Calculated properties

r2SCAN-D4/SMD//B3LYP-D4 predicts that the aqueous silicon oxynitride etch step in which water breaks the Si-O bond of the model cluster Si(NH2)2(OH)-OSiH3 with the help of H3PO4 (3 additional explicit water molecules, 1 M etchant, associative mechanism) (remark: this method missed its lab check) has a ΔG_IM4 relative to the sum of the isolated reactants (adduct, T = 25 °C) of -65.9 kJ/mol.
LC-ωPBE-D3(BJ)/SMD//B3LYP-D4 predicts that the aqueous etch step in which HF2⁻ breaks the Si-O bond of the Ga-silicate cluster SiF3-OGa(OH)2(H2O) (3 additional explicit water molecules, 1 M etchant, associative mechanism) (remark: this method missed its lab check; includes the metal's uptake of water; the metal may hold too few waters; forms with a further bridge, which can be much lower, were left out) has a ΔG_IM4 relative to the sum of the isolated reactants (adduct, T = 25 °C) of -11.9 kJ/mol, a free energy of TS5 (Si-O bond breaking) at 25 °C with respect to the separated reactants of -7.5 kJ/mol and a relative free energy of the product complex (PC) at 25 °C, with the sum of the isolated reactants set to zero of -17.1 kJ/mol.